At the PBEsol level, LiCdN (P21/c) shows a θ_D from the mean sound velocity of 338.4 K.